Calculated properties

DFT-r2SCAN run on Fe3Ge (space group Pm-3m), dilute In solute (remark: it replaces Ge) finished: dissolution enthalpy under solute-saturated conditions = 0.84 eV, solute-induced volume change = 5.7 Å³ per solute atom, magnetic moment of the solute atom = -0.1 Bohr magnetons
DFT-HSE06 run on CdZn3O4 (space group Pmn21), Tb_Cd defect (remark: further charges may be stable; 4f levels left out) finished: trap level Et − Ev (+/0) = 1.96 eV, trap depth Ec − Et (+/0) = 0.02 eV
DFT-r2SCAN run on RuMo2S4 (100) (space group P-1), top layer S, then MoS, from the bulk band edges finished: conduction band minimum below the vacuum level = 4.61 eV
DFT-r2SCAN run on Cu3VSe4 (copper vanadium selenide) (space group P-43m), (100) surface plane, top layer a half-occupied layer of Cu, then 2 Se, from the bulk band edges finished: conduction band minimum below the vacuum level = 3.50 eV
DFT-r2SCAN run on CuAlSeS (space group Cc), (010) surface, ending in AlSeS over Cu, from the bulk band edges finished: ionization potential = 5.39 eV
DFT-r2SCAN run on Ti3AlC (010) (space group Cmcm), top layer 2 Ti, then Ti and, on the other side, top layer 2 Al, then 2 Ti finished: mean surface excess energy per unit area = 2.20 J/m², tensile surface stress averaged over both faces and all in-plane directions = 1.8 N/m
r²SCAN+rVV10 run on zinc-blende magnesium telluride, self-trapped hole (STH) (remark: no self-trapped carrier was found) finished: self-trapping energy EST = 0.00 eV
DFT-HSE06 run on BiAsO4 (space group I41/a), (001) surface, ending in 2 O over BiAs, from the bulk band edges finished: conduction band minimum below the vacuum level = 3.98 eV